Calculated properties

V_O defect in amorphous In-Ga oxide, In/Ga = 1/2, structure 4, 180 atoms per cell | r2SCAN + transition-state theory (remark: a learned potential made the glass; not checked against measurements; corrected for the glass's own relaxation) | log10 D<sub>0</sub> (cm²/s), q = +2, 100–400 °C -2.0